Calculated properties

Compound & Symmetry & Case & Theory & Remark & Result \\
\hline
Au4HfMn & P4/mmm & at 16 GPa & GGA-PBEsol & - & atomic volume 15.8 Å³/atom \\
AsO3Y & R3m & - & r²SCAN & doubtful & hole conductivity effective mass (directional harmonic mean) 2.954 mₑ \\
BiTi2V & P4/mmm & - & r²SCAN & - & lattice parameter a 3.453 Å; c 5.950 Å; calculated density 8.324 g/cm^3; average nearest-neighbor distance 2.782 Å; mean separation ⟨d⟩ between titanium and its 14 closest neighbors 3.047 Å \\
RbCa2Cl5 & Immm & at 4.5 GPa & LDA & - & calculated band gap 4.27 eV \\
N2SnY & R-3m & - & MS-PBEl & - & DOS within ~0.2 eV of E_F 0.749 states/eV per atom; average Fermi velocity 2.773 10⁵ m/s \\
AgGaP2S2Se4 & C2 & - & r²SCAN+D3(BJ) & doubtful & hole conductivity effective mass (directional harmonic mean) 1.012 mₑ \\
Al4Ge3Mn4Si & I4mm & - & HSE & doubtful & excess enthalpy over a mechanical mixture of P4/nmm MnAlGe and P4/nmm MnAlSi 3.212 meV atom⁻¹ \\
Ge2PtZr & P4/nmm & - & GGA-PBEsol & - & bulk modulus B_0 143 GPa \\
MgPb3S5Sn & R3m & -2.4% uniaxial deformation along [0001] & r²SCAN & - & lowest zone-center optical phonon frequency (negative if imaginary) 31.27 cm-1 \\
AgCuPbSe4Zn & I-4 & - & GGA-PBEsol & - & lowest zone-center optical phonon frequency (negative if imaginary) 42.24 cm-1 \\
strontium dialuminate (SrAl4O7) & C2/c & - & r²SCAN & without LO-TO splitting & highest Γ-point phonon frequency 963 cm-1 \\
AsCa2Cu2Sb & P-6m2 & biaxially strained by -2.4% in the (10-10) plane & GGA-PBEsol & - & lowest zone-center optical phonon frequency (negative if imaginary) 38.21 cm-1 \\